Task: estimate the B2GP-PLYP-D3(BJ)//ωB97X-D3(BJ) result for gaseous Mn(OAc) (name: (acetato)manganese) (remark: the quintet is spin-contaminated, so the true gap may differ much).
Answer: electronic energy of the quintet relative to the septet 0.59 eV

Task: estimate the PBE0-D3(BJ)//ωB97X-D3(BJ) result for gaseous Cr(PF3) (name: (trifluorophosphine)chromium) (remark: the quintet is spin-contaminated, so the true gap may differ much).
Answer: electronic energy of the quintet relative to the septet 0.73 eV

Task: estimate the r2SCAN-D4//ωB97X-D3(BJ) result for gaseous Mo(PMe3) (name: (trimethylphosphine)molybdenum) (remark: a ground state's spin is unsure).
Answer: electronic energy of the quintet relative to the septet 0.56 eV

Q: What does PBE0-D3(BJ)//ωB97X-D3(BJ) give for gaseous MnH (name: manganese monohydride) (remark: the quintet is spin-contaminated, so the true gap may differ much; a ground state's spin is unsure)?
A: The electronic energy of the quintet relative to the septet is 0.25 eV.

Q: What does ωB97M-V//ωB97X-D3(BJ) give for gaseous CrBr⁻ (septet, anion of: chromium monobromide) (remark: the quintet is spin-contaminated, so the true gap may differ much; a ground state's spin is unsure)?
A: The electronic energy of the quintet relative to the septet is 0.07 eV.

Q: What does PBE0-D3(BJ)//ωB97X-D3(BJ) give for gaseous MoI⁻ (septet, anion of: molybdenum monoiodide) (remark: the quintet is spin-contaminated, so the true gap may differ much)?
A: The electronic energy of the quintet relative to the septet is 0.55 eV.

Q: What does r2SCAN-D4//ωB97X-D3(BJ) give for gaseous MoCp⁻ (septet, anion of: (cyclopentadienyl)molybdenum) (remark: the quintet is spin-contaminated, so the true gap may differ much)?
A: The electronic energy of the quintet relative to the septet is 0.70 eV.

Task: estimate the B2GP-PLYP-D3(BJ)//ωB97X-D3(BJ) result for gaseous Mn(allyl) (name: (allyl)manganese) (remark: the quintet is spin-contaminated, so the true gap may differ much).
Answer: electronic energy of the quintet relative to the septet 0.41 eV

Task: estimate the ωB97M-V//ωB97X-D3(BJ) result for gaseous MnBr (name: manganese monobromide) (remark: the quintet is spin-contaminated, so the true gap may differ much).
Answer: electronic energy of the quintet relative to the septet 0.22 eV

Task: estimate the PBE0-D3(BJ)//ωB97X-D3(BJ) result for gaseous CrI⁻ (septet, anion of: chromium monoiodide) (remark: the quintet is spin-contaminated, so the true gap may differ much; a ground state's spin is unsure).
Answer: electronic energy of the quintet relative to the septet 0.44 eV

Task: estimate the PBE0-D3(BJ)//ωB97X-D3(BJ) result for gaseous ReI (name: rhenium monoiodide) (remark: a ground state's spin is unsure).
Answer: electronic energy of the quintet relative to the septet 0.36 eV

Q: What does PBE0-D3(BJ)//ωB97X-D3(BJ) give for gaseous Mo(PH3) (name: (phosphine)molybdenum) (remark: the quintet is spin-contaminated, so the true gap may differ much; a species has a lower, rearranged form)?
A: The electronic energy of the quintet relative to the septet is 0.69 eV.

Q: What does ωB97M-V//ωB97X-D3(BJ) give for gaseous Mo(N2) (name: (dinitrogen)molybdenum)?
A: The electronic energy of the quintet relative to the septet is 0.68 eV.